DFT results

* monoclinic ZrO2 in P21/c, (100) surface, 10.1 Å film: DFT-PBE CBM depth below vacuum 3.72 eV; vs observed: ZrO2 (phase not stated): electron affinity 2.5 eV
* BaSrHfTiO6 in I-4: DFT-PBEsol (remark: doubtful: it includes the strain energy of another functional's geometry) heat of formation -3.29 eV/atom